formula & symmetry & system & method & remark & result \\
\hline
tetragonal Ir6CrTi & P4/mmm & - & BEEF-vdW & - & average DOS within approximately ±0.4 eV of the Fermi level 0.744 states/eV per atom; spin polarization near the Fermi level 26.43 %; highest spin moment of any atom 1.134 μB \\
monoclinic ordered Ba1.5Sr1.5Mg & C2/m & - & BEEF-vdW & - & average DOS within approximately ±0.4 eV of the Fermi level 1.292 states/eV per atom \\
Hf3PdNi2Al3 & P-62m & Co substituting for Ni, 25% Co & HSEsol & - & average DOS within approximately ±0.4 eV of the Fermi level 0.296 states/eV per atom \\
rhombohedral Nb3ZrMg4N8 & R-3m & V(N)× center (next to 3 Mg, 2 Nb and 1 Zr), periodic cell with 32 atoms & r2SCAN & - & average DOS within approximately ±0.4 eV of the Fermi level 0.282 states/eV per atom \\
hexagonal ordered Sc1.5Al0.5N & P63/mmc & C(N) center, 1 out of 16 & vdW-DF2 & - & average DOS within approximately ±0.4 eV of the Fermi level 0.376 states/eV per atom \\
tetragonal NiRhYB2C & I-4m2 & Rh(Ni)× center, periodic cell with 30 atoms & PBEsol & - & average DOS within approximately ±0.4 eV of the Fermi level 0.235 states/eV per atom \\
tetragonal Ta2Ti2GeSi & P4mm & V(Ge)× center, periodic cell with 24 atoms & PBEsol & - & average DOS within approximately ±0.4 eV of the Fermi level 0.744 states/eV per atom \\
rhombohedral Al3RhHf2 & R-3m & Ge(Al) center, 16.7% Ge-doped & HSE06 & - & average DOS within approximately ±0.4 eV of the Fermi level 0.497 states/eV per atom \\
orthorhombic W3TaSe8 & Imm2 & - & optB88-vdW & - & average DOS within approximately ±0.4 eV of the Fermi level 0.294 states/eV per atom \\
monoclinic RhCu2Se4 & P2/m & V(Se)× center (next to 2 Cu and 2 Rh), periodic cell with 28 atoms & HISS & - & average DOS within approximately ±0.4 eV of the Fermi level 0.304 states/eV per atom \\
rhombohedral GaNi2La & R-3m & - & HSE06 & - & average DOS within approximately ±0.4 eV of the Fermi level 0.527 states/eV per atom \\
cubic Al4Rh4Ir4CdMg3 & P-43m & - & PBEsol & doubtful & average DOS within approximately ±0.4 eV of the Fermi level 0.359 states/eV per atom \\
VRuFePt & Pmmm & - & r2SCAN & doubtful & average DOS within approximately ±0.4 eV of the Fermi level 0.743 states/eV per atom; spin polarization near the Fermi level -43.85 %; highest spin moment of any atom 3.138 μB \\
B11 AuTi & - & - & revTPSS & - & average DOS within approximately ±0.4 eV of the Fermi level 0.570 states/eV per atom \\
tetragonal IrRuLaP2 & I-4m2 & - & HISS & - & average DOS within approximately ±0.4 eV of the Fermi level 0.289 states/eV per atom \\
tetragonal ZnNaK2F6 & I4/m & - & optB86b-vdW & - & average DOS within approximately ±0.4 eV of the Fermi level 0.610 states/eV per atom \\
tetragonal Ni2PtMn & P4/mmm & Mn(Pt)× center, periodic cell with 32 atoms & r2SCAN & - & average DOS within approximately ±0.4 eV of the Fermi level 0.650 states/eV per atom; spin polarization near the Fermi level -21.36 %; total spin magnetic moment of the cell 47.38 μB; highest spin moment of any atom 3.797 μB \\
monoclinic Cu6Pd6La & C2/m & N(i)× center, periodic cell with 26 atoms & N12 & - & average DOS within approximately ±0.4 eV of the Fermi level 0.402 states/eV per atom \\
tetragonal AgPd8ZnZr2 & I4mm & middle impurity pair & r2SCAN & - & average DOS within approximately ±0.4 eV of the Fermi level 0.199 states/eV per atom \\
GeSiCSn & Pm & neutral Sn vacancy (site 2 of 2), 32-atom cell & r2SCAN & - & average DOS within approximately ±0.4 eV of the Fermi level 0.220 states/eV per atom \\
Mg2Ni3Si & R-3m & - & BLYP & - & average DOS within approximately ±0.4 eV of the Fermi level 0.435 states/eV per atom \\
cubic Zn4WHf & F-43m & N(i)× center, periodic cell with 24 atoms & r2SCAN & - & average DOS within approximately ±0.4 eV of the Fermi level 0.376 states/eV per atom \\
monoclinic MoZr5Hf2C4N4 & Cm & pair in the far arrangement & PBEsol & - & average DOS within approximately ±0.4 eV of the Fermi level 0.283 states/eV per atom \\
monoclinic Ni4ZrHf2Si4 & C2/m & Si(i)× center, periodic cell with 33 atoms & HSE06 & - & average DOS within approximately ±0.4 eV of the Fermi level 0.273 states/eV per atom \\